DFT results

Formula, Symmetry, Theory, Remark, Energy of formation [eV per atom], observed
CsCdInCl6, P312, hybrid DFT (HSE06), doubtful: it includes the strain energy of another functional's geometry, -1.46, -
CuSc2C2, No. 12, DFT (r2SCAN), -, -0.28, -
MgFe2B2, I4/mmm, SOGGA11, doubtful: it includes the strain energy of another functional's geometry, -0.22, -
Fe4ULiAs4, No. 65, DFT-PBEsol, -, -0.34, -
Zr2Au4Cd3, P-3m1, LAK, doubtful: it includes the strain energy of another functional's geometry, -0.30, -
AlInZrTa, No. 99, RPA@r2SCAN, -, -0.23, -
TiNb5Ge3, R3, PET-OMat-S (machine-learned potential), -, -0.03, -
CdCu2Sr2Ge3, No. 38, PET-OMAD-S (machine-learned potential), -, -0.37, -
Ag2Ba3Sb4, No. 12, hybrid DFT (HSE06), -, -0.83, -
SrC2, No. 12, MACE-MPA-0+D3(BJ) (machine-learned potential), -, -0.05, SrC2 (I4/mmm): formation enthalpy = -18 kcal/mol (298 K)
AlCd2AuTe4, No. 121, AM05, -, -0.21, -
ordered Ba0.5Sr0.5Ca2PSb, No. 107, WC, doubtful: it includes the strain energy of another functional's geometry, -1.03, -
Fe6ZrGe4Si2, No. 191, DFT (r2SCAN), doubtful: this method may have relaxed the cell to another structure than the given one, -0.21, -
Sr3Sc2TiO9, P-3m1, DFT (LDA), doubtful: it includes the strain energy of another functional's geometry, -3.31, -
Al12Ni3CuNb8, No. 166, DFT-PBEsol, -, -0.48, -
Nb2BiKO6, No. 121, DFT (LDA), -, -2.51, -
Zr6RuSe, P-1, hybrid DFT (HSE06), -, -0.39, -
Ag2S3, No. 166, r2SCAN+D3(BJ)-ATM+SOC, -, 0.10, -
Ca2Rh, I4/mcm, hybrid DFT (HSE06), -, -0.38, -
Mo2Co4VTa, No. 115, PET-OMat-S (machine-learned potential), -, 0.12, -
AlZnCu4, No. 2, PET-OMat-S (machine-learned potential), -, -0.13, -
HfZrSbAs, P3m1, PET-OMat-S (machine-learned potential), -, -0.87, -
GaLa2Te, No. 63, AM05, -, -1.06, -
Ga4TaZr, No. 191, DFT (r2SCAN), -, -0.20, -